DFT results

formula; system; method; remark; result
Ru replacing Ni at the Σ7 (321) symmetric tilt boundary about [-111] in CsCl-type NiAl; most stable solute configuration, Γ = 1/0.92 atoms/nm²; DFT-r2SCAN; -; "solute-to-nearest-Al distance for the Ru solute 2.45 Å; solute-to-nearest-Ni distance for the Ru solute 2.77 Å; Bader charge on the Ru solute atom -2.51 e; site volume of the Ru solute from Voronoi tessellation 13.6 Å3"
MoI4 adsorbed on NH-precovered Mo(110) with 10.7 NH per nm²; 1.12 nm² of surface per periodic cell; RPBE//rev-vdW-DF2; "the same calculation in rev-vdW-DF2 missed its lab check on clean surfaces; the layer rearranges into a higher form than its reference, and a lower one may exist"; surface binding energy of the adsorbate, E_b (negative if bound) -0.22 eV